[r²SCAN+rVV10] bare (0001) face of ruthenium, inhibitor layer of butylsilane (bound by SiH3(nBu) → SiC4H10* + H2), 1.57 nm² cell, 0.6 molecules per nm² (remark: some protons have moved): mean Si-Ru bond length to the surface = 2.36 angstrom, mean Bader (QTAIM) charge of a molecule's largest adsorbed fragment = 0.84 e, change in cell dipole moment relative to the uninhibited surface, positive with the positive end outward = 0.44 e Å